Computed values

Calculations on the (110) surface of B2 IrAl in Pm-3m (4.2 Å film) with r²SCAN (remark: doubtful: it includes the strain energy of another functional's geometry) yield a specific surface energy of 2.38 J/m2. With r²SCAN, we obtain for the TiNbGeSi3 (1 0 0) surface in #5 (t_film = 4.2 Å) (remark: doubtful: it includes the strain energy of another functional's geometry) a specific surface energy of 1.56 J/m2. With GGA-PBE, we obtain for the MgMn2Ir (1 0 0) surface in #40 (t_film = 4.5 Å) (remark: not the ground state) a specific surface energy of 1.34 J/m2. Calculations on the Ga5PAs2Sb2 (11-20) surface in #160 (t_film = 8.2 Å) with LAK (remark: doubtful: it includes the strain energy of another functional's geometry) yield a specific surface energy of 0.53 J/m2. Calculations on the AgNiSn2 (10-10) surface in #164 (t_film = 7.2 Å) with PET-OMAD-S (machine-learned potential) yield a specific surface energy of 0.88 J/m2. With GGA-PBEsol, we obtain for the HfTi3N2 (0 1 0) surface in #38 (t_film = 3.5 Å) a specific surface energy of 2.41 J/m2. With GGA-PBE, we obtain for the (10-10) surface of CsRbCl2 in P-3m1 (8.0 Å film) (remark: doubtful: it includes the strain energy of another functional's geometry) a specific surface energy of 0.16 J/m2. Calculations on the (110) surface of chalcopyrite AgGaS2 in I-42d (12.0 Å film) with rSCAN (remark: doubtful: it includes the strain energy of another functional's geometry) yield a specific surface energy of 0.46 J/m2. With PBE+D3(BJ), we obtain for the GaAl2P3 (0 1 0) surface in #9 (t_film = 5.8 Å) (remark: doubtful: it includes the strain energy of another functional's geometry) a specific surface energy of 1.12 J/m2. Calculations on the TiTaSi4 (1 1 0) surface in #22 (t_film = 8.3 Å) with RPBE (remark: doubtful: it includes the strain energy of another functional's geometry) yield a specific surface energy of 2.24 J/m2. Calculations on the NaAgO (1 1 0) surface in #139 (t_film = 19.9 Å) with PBE+D3 (remark: doubtful: it includes the strain energy of another functional's geometry) yield a specific surface energy of 0.59 J/m2. Calculations on the alpha-nickel monosulfide (11-20) surface in #194 (t_film = 6.8 Å) with r²SCAN yield a specific surface energy of 0.28 J/m2. Calculations on the wurtzite mercuric sulfide (10-10) surface (t_film = 10.8 Å) with r2SCAN+D4 (remark: doubtful: it includes the strain energy of another functional's geometry) yield a specific surface energy of 0.29 J/m2. With GGA-PBEsol, we obtain for the PdGa2Al2Ge (11-20) surface in #160 (t_film = 8.6 Å) a specific surface energy of 0.91 J/m2. Calculations on the ZrGa2 (0 1 0) surface in #65 (t_film = 6.5 Å) with GGA-PBE yield a specific surface energy of 1.17 J/m2. With PET-OMAD-S (machine-learned potential), we obtain for the B1 magnesia (0 0 1) surface (t_film = 4.2 Å) a specific surface energy of 0.99 J/m2. In experiments on it, the surface energy is 1.2 J/m² (rock-salt, (001) face). Calculations on the NiZnSn2 (10-10) surface in #164 (t_film = 7.2 Å) with LDA (remark: doubtful: it includes the strain energy of another functional's geometry) yield a specific surface energy of 1.06 J/m2. With MACE-MPA-0 (machine-learned potential), we obtain for the (100) surface of NbW2Mo2 in C2/m (6.5 Å film) a specific surface energy of 3.64 J/m2. With EAM (force field), we obtain for the W3Re (0001) surface in #166 (t_film = 3.6 Å) a specific surface energy of 3.07 J/m2. With PET-MAD-S 1.6 (machine-learned potential), we obtain for the InAl2As3 (1 0 0) surface in #119 (t_film = 8.2 Å) a specific surface energy of 0.72 J/m2. Calculations on the rocksalt yttrium mononitride (1 1 0) surface in #225 (t_film = 6.9 Å) with LDA (remark: doubtful: it includes the strain energy of another functional's geometry) yield a specific surface energy of 2.31 J/m2. With SevenNet-l3i5 (machine-learned potential), we obtain for the MnFeNi (1 0 0) surface in #107 (t_film = 3.6 Å) a specific surface energy of 2.39 J/m2. Calculations on the MgZnO2 (10-10) surface in #166 (t_film = 3.5 Å) with PBE+D3(BJ) (remark: doubtful: it includes the strain energy of another functional's geometry) yield a specific surface energy of 1.81 J/m2. With PW91, we obtain for the SrSnP (1 0 0) surface in #129 (t_film = 4.3 Å) (remark: doubtful: it includes the strain energy of another functional's geometry) a specific surface energy of 0.70 J/m2. With GGA-PBE, we obtain for the (10-10) facet of CoSe (cobalt(II) selenide) in #194 (t_film = 12.3 Å) (remark: doubtful: it includes the strain energy of another functional's geometry) a specific surface energy of 0.53 J/m2. Calculations on the RhPt (1 0 1) surface in #123 (t_film = 11.3 Å) with GGA-PBE yield a specific surface energy of 1.74 J/m2. Calculations on the CaMg (1 0 0) surface in #65 (t_film = 3.9 Å) with MACE-MPA-0 (machine-learned potential) yield a specific surface energy of 0.55 J/m2. With GGA-PBE, we obtain for the (1 0 0) facet of cuprostibite (dicopper antimonide) (t_film = 4.0 Å) a specific surface energy of 0.65 J/m2. With MACE-MPA-0 (machine-learned potential), we obtain for the (0 1 0) facet of BaN2 (barium pernitride) in #15 (t_film = 8.7 Å) a specific surface energy of 0.43 J/m2. Calculations on the (10-10) facet of ZrN (zirconium mononitride) in #194 (t_film = 5.5 Å) with GGA-PBEsol yield a specific surface energy of 2.30 J/m2. With r²SCAN, we obtain for the SrCa2F6 (10-10) surface in #164 (t_film = 10.2 Å) a specific surface energy of 0.82 J/m2. Calculations on the (0001) surface of 4H-Ag in P63/mmc (7.0 Å film) with GGA-PBE (remark: doubtful: it includes the strain energy of another functional's geometry) yield a specific surface energy of 0.75 J/m2. Experiment gives Ag (Fm-3m) a mean surface energy of 1.1 J/m² (solid-vapour, at the melting point).